First-principles data

## 15R-SiC, nitrogen at the carbon position (site 3 of 5), 1 in 20
PBEsol results
lattice constant a: 3.078 Å
lattice constant c: 37.66 Å
mean distance from the doped site to its 4 nearest neighbours: 1.914 Å
change in volume per atom: -0.513 %

## anti-CdCl2-type Cs2O(11-20) surface, 6.2 Å film
r²SCAN results
electron affinity: 1.19 eV
measured: Cs2O (R-3m): electron affinity = 0.6 eV (n-type)

## MgO(001) surface, 12.7 Å film
PBE+D3(BJ) results
electron affinity: 1.62 eV
measured: MgO (Fm-3m): electron affinity = 0.85 eV

## frohbergite (FeTe2), (010) surface plane, 6.3 Å film
RPBE results
remark: doubtful: it includes the strain energy of another functional's geometry
surface energy: 0.63 J/m2